In₃RhLa₂ [Pmm2] by r2SCAN → 5s orbital population per In atom (occupied states) 1.1, occupied In 5s band center relative to the Fermi level -5.71 eV, 5p orbital population per In atom (occupied states) 2.0, occupied In 5p band center relative to the Fermi level -2.07 eV
BaMnB₂O₆ [R3̄] by r²SCAN+U → 5p orbital population per Ba atom (occupied states) 5.9, occupied Ba 5p band centre relative to the VBM -10.18 eV, 3d orbital population per Mn atom (occupied states) 4.8, occupied Mn 3d band centre relative to the VBM -3.89 eV, 2p orbital population per B atom (occupied states) 1.0, occupied B 2p band centre relative to the VBM -4.38 eV
SnGaMgY [Pmmm] by r2SCAN → 4d orbital population per Y atom (occupied states) 2.5, occupied Y 4d band center relative to the Fermi level -2.34 eV, 4s orbital population per Ga atom (occupied states) 1.4, occupied Ga 4s band center relative to the Fermi level -6.03 eV, 4p orbital population per Ga atom (occupied states) 2.3, occupied Ga 4p band center relative to the Fermi level -2.63 eV
AmAlBa₂O₅ [P2₁] by r2SCAN → 5f orbital population per Am atom (occupied states) 6.3, occupied Am 5f band centre relative to the VBM -0.74 eV, 2p orbital population per O atom (occupied states) 5.1, occupied O 2p band centre relative to the VBM -4.02 eV
WSb₂O₆ [Aea2] by r2SCAN → 5d orbital population per W atom (occupied states) 3.1, occupied W 5d band centre relative to the VBM -5.11 eV, 5s orbital population per Sb atom (occupied states) 1.6, occupied Sb 5s band centre relative to the VBM -5.78 eV, 5p orbital population per Sb atom (occupied states) 1.5, occupied Sb 5p band centre relative to the VBM -3.43 eV
ZrNiAl-type SnAgEr by r2SCAN → 5d orbital population per Er atom (occupied states) 2.1, occupied Er 5d band center relative to the Fermi level -2.45 eV, 4d orbital population per Ag atom (occupied states) 9.8, occupied Ag 4d band center relative to the Fermi level -5.30 eV, 5s orbital population per Sn atom (occupied states) 1.4, occupied Sn 5s band center relative to the Fermi level -8.02 eV
LaMg2Ni3 [P6/mmm] by r2SCAN → 5d orbital population per La atom (occupied states) 2.8, occupied La 5d band center relative to the Fermi level -2.83 eV, 4f orbital population per La atom (occupied states) 0.3, occupied La 4f band center relative to the Fermi level -1.85 eV, 3d orbital population per Ni atom (occupied states) 9.0, occupied Ni 3d band center relative to the Fermi level -1.92 eV
K2Sc2ZrTe6 [C2/m] by r²SCAN+rVV10 → 3p orbital population per K atom (occupied states) 6.0, occupied K 3p band centre relative to the VBM -14.44 eV, 3d orbital population per Sc atom (occupied states) 1.7, 4d orbital population per Zr atom (occupied states) 2.7, 5s orbital population per Te atom (occupied states) 1.8, occupied Te 5s band centre relative to the VBM -10.77 eV
C₁₄H₁₆F₃NO₂ [P1̄] by r²SCAN+rVV10 → 2p orbital population per N atom (occupied states) 3.7, occupied N 2p band centre relative to the VBM -6.85 eV, 2p orbital population per F atom (occupied states) 5.1, occupied F 2p band centre relative to the VBM -5.74 eV
B2 TiCu [Pm-3m] by r2SCAN → 3d orbital population per Ti atom (occupied states) 3.0, occupied Ti 3d band center relative to the Fermi level -1.71 eV, 3d orbital population per Cu atom (occupied states) 9.6, occupied Cu 3d band center relative to the Fermi level -3.47 eV
AlMg₂Y [P4/mmm] by r2SCAN → 4d orbital population per Y atom (occupied states) 2.7, occupied Y 4d band center relative to the Fermi level -1.34 eV, 3p orbital population per Al atom (occupied states) 2.9, occupied Al 3p band center relative to the Fermi level -1.74 eV
AgPdTi [P4/nmm] by r2SCAN → 3d orbital population per Ti atom (occupied states) 2.8, occupied Ti 3d band center relative to the Fermi level -1.48 eV, 4d orbital population per Pd atom (occupied states) 9.3, occupied Pd 4d band center relative to the Fermi level -3.34 eV, 4d orbital population per Ag atom (occupied states) 9.9, occupied Ag 4d band center relative to the Fermi level -4.60 eV
InSrTlTe₃ [Cmcm] by r²SCAN+rVV10 → 5s orbital population per Te atom (occupied states) 1.8, occupied Te 5s band centre relative to the VBM -10.29 eV, 5p orbital population per Te atom (occupied states) 4.6, occupied Te 5p band centre relative to the VBM -1.60 eV
Zn₃Pd₂Ca [P6/mmm] by r2SCAN → 4d orbital population per Pd atom (occupied states) 9.6, occupied Pd 4d band center relative to the Fermi level -3.24 eV, 3d orbital population per Zn atom (occupied states) 10, occupied Zn 3d band center relative to the Fermi level -7.56 eV
Al₄Bi₂BaO₁₂ [I4/m] by r2SCAN → 5p orbital population per Ba atom (occupied states) 5.9, occupied Ba 5p band centre relative to the VBM -10.60 eV, 6s orbital population per Bi atom (occupied states) 1.0, occupied Bi 6s band centre relative to the VBM -8.90 eV, 6p orbital population per Bi atom (occupied states) 1.1, occupied Bi 6p band centre relative to the VBM -4.15 eV
WRb₂OCl₅ [I4mm] by r²SCAN+U+rVV10 → 3p orbital population per Cl atom (occupied states) 5.5, occupied Cl 3p band centre relative to the VBM -2.17 eV
CoRb₂S₂ [Ibam] by r²SCAN+rVV10 → 4p orbital population per Rb atom (occupied states) 6.0, occupied Rb 4p band centre relative to the VBM -11.44 eV, 3d orbital population per Co atom (occupied states) 7.5, occupied Co 3d band centre relative to the VBM -2.24 eV, 3p orbital population per S atom (occupied states) 5.2, occupied S 3p band centre relative to the VBM -2.46 eV
Co₃Sc₄Sb₄ [Pm] by r2SCAN → 5p orbital population per Sb atom (occupied states) 3.9, occupied Sb 5p band center relative to the Fermi level -3.59 eV
Ga3Al2P3S3 [Pmm2] by r2SCAN → 4s orbital population per Ga atom (occupied states) 1.0, occupied Ga 4s band centre relative to the VBM -7.25 eV, 4p orbital population per Ga atom (occupied states) 1.8, 3p orbital population per Al atom (occupied states) 1.6, 3p orbital population per P atom (occupied states) 3.8, occupied P 3p band centre relative to the VBM -2.96 eV
Zr2CoIrAs2 [Pm] by r2SCAN → 4d orbital population per Zr atom (occupied states) 3.1, occupied Zr 4d band centre relative to the VBM -2.36 eV, 3d orbital population per Co atom (occupied states) 8.0, occupied Co 3d band centre relative to the VBM -1.37 eV, 5d orbital population per Ir atom (occupied states) 8.0, occupied Ir 5d band centre relative to the VBM -2.90 eV
Pd₂HfLa [P4/mmm] by r2SCAN → 4d orbital population per Pd atom (occupied states) 9.2, occupied Pd 4d band center relative to the Fermi level -3.64 eV
Al₆ZnCuLa₂ [P4mm] by r2SCAN → 3d orbital population per Zn atom (occupied states) 9.9, occupied Zn 3d band center relative to the Fermi level -7.90 eV, 3p orbital population per Al atom (occupied states) 2.2, occupied Al 3p band center relative to the Fermi level -3.11 eV
Ba6Ti2Nb10Si8O51 [P1] by r2SCAN → 3p orbital population per Si atom (occupied states) 0.9, occupied Si 3p band centre relative to the VBM -4.20 eV, 2p orbital population per O atom (occupied states) 5.0, occupied O 2p band centre relative to the VBM -2.28 eV
Ba2PdAu3Sn4 [P-4m2] by r2SCAN → 5p orbital population per Ba atom (occupied states) 6.0, occupied Ba 5p band center relative to the Fermi level -13.68 eV, 4d orbital population per Pd atom (occupied states) 9.4, occupied Pd 4d band center relative to the Fermi level -2.90 eV, 5d orbital population per Au atom (occupied states) 9.7, occupied Au 5d band center relative to the Fermi level -4.93 eV
Ir₂RhNiCo₄ [P4/mmm] by r2SCAN → 3d orbital population per Co atom (occupied states) 7.6, occupied Co 3d band center relative to the Fermi level -3.05 eV, 3d orbital population per Ni atom (occupied states) 8.8, occupied Ni 3d band center relative to the Fermi level -2.14 eV, 4d orbital population per Rh atom (occupied states) 8.3, occupied Rh 4d band center relative to the Fermi level -3.13 eV
PtMg₃Gd₃Ge₂ [P6̄2m] by r2SCAN → 5d orbital population per Gd atom (occupied states) 2.3, occupied Gd 5d band center relative to the Fermi level -2.06 eV, 4f orbital population per Gd atom (occupied states) 7.0, occupied Gd 4f band center relative to the Fermi level -5.38 eV, 5d orbital population per Pt atom (occupied states) 9.2, occupied Pt 5d band center relative to the Fermi level -3.29 eV
C11H13BrN2O2 [P21] by r²SCAN+rVV10 → 2p orbital population per C atom (occupied states) 2.7, occupied C 2p band centre relative to the VBM -5.17 eV, 1s orbital population per H atom (occupied states) 0.6, occupied H 1s band centre relative to the VBM -6.59 eV, 2p orbital population per O atom (occupied states) 4.6, occupied O 2p band centre relative to the VBM -4.93 eV
Zn₂Zr₆Hf [P1̄] by r2SCAN → 5d orbital population per Hf atom (occupied states) 3.1, occupied Hf 5d band center relative to the Fermi level -1.49 eV, 4d orbital population per Zr atom (occupied states) 3.3, occupied Zr 4d band center relative to the Fermi level -1.32 eV, 3d orbital population per Zn atom (occupied states) 9.9, occupied Zn 3d band center relative to the Fermi level -6.97 eV
Tb₂NdK₃S₆ [C2/m] by r²SCAN+rVV10 → 3p orbital population per K atom (occupied states) 6.0, occupied K 3p band centre relative to the VBM -12.66 eV, 5d orbital population per Nd atom (occupied states) 1.8, 5d orbital population per Tb atom (occupied states) 1.8, 3p orbital population per S atom (occupied states) 4.9, occupied S 3p band centre relative to the VBM -1.37 eV
ScMg2Ru [Immm] by r2SCAN → 3d orbital population per Sc atom (occupied states) 1.9, occupied Sc 3d band center relative to the Fermi level -1.92 eV, 4d orbital population per Ru atom (occupied states) 7.9, occupied Ru 4d band center relative to the Fermi level -1.85 eV
AgCu₂RhSc₄ [R3̄m] by r2SCAN → 4d orbital population per Ag atom (occupied states) 9.7, occupied Ag 4d band center relative to the Fermi level -5.61 eV
ZrMg₄Y₅ [P4/mmm] by r2SCAN → 4d orbital population per Y atom (occupied states) 2.4, occupied Y 4d band center relative to the Fermi level -1.07 eV, 4d orbital population per Zr atom (occupied states) 3.1, occupied Zr 4d band center relative to the Fermi level -0.93 eV